Computed values

## isolated slab with 6 metal-atom layers built from bulk ferroelectric Pca21 ZrO2 in the (001) orientation, polar axis c, 1×2 cell, with 2 × (OH⁻ added on the positive face and H⁺ added on the negative face), doped with 2 La for Zr and 1 O vacancy per 53 Å² cell, dopants in the outermost cation layer at the polarization's positive face
one-shot HSE06 on r2SCAN+rVV10 orbitals and geometries results
remark: the same calculation in r2SCAN+rVV10 missed its lab check; the doped film is only metastable with the dopants in the middle; includes a rearrangement of a face with the dopants in the middle
segregation energy E_seg relative to the centre of the film (negative if favourable): -0.762 eV per La

## freestanding (01-12)-oriented α-Al2O3 (corundum structure, R-3c) film 8 cation layers thick, indexed on a 4.8 × 4.8 × 13.0 Å cell, 2×2 cell, bare, doped with 1 La for Al per 97 Å² cell, dopants in the second cation layer
LDA on r2SCAN+rVV10 geometries results
remark: the same calculation in r2SCAN+rVV10 missed its lab check
segregation energy E_seg relative to the centre of the film (negative if favourable): -1.009 eV per La

## t-Hf0.5Zr0.5O2 (101) slab in vacuum (P42/nmc, 6 cation layers), indexed on a 3.6 × 3.6 × 5.2 Å cell, Hf and Zr in alternate planes, with 2 H2O taken up on each face, doped with 2 La for Hf and 1 O vacancy per 45 Å² cell, dopants in the second cation layer at the face with the higher vacuum level before doping
r2SCAN on r2SCAN+rVV10 geometries results
remark: the same calculation in r2SCAN+rVV10 missed its lab check; the doped film is only metastable with the dopants in the middle
segregation energy E_seg relative to the centre of the film (negative if favourable): -0.094 eV per La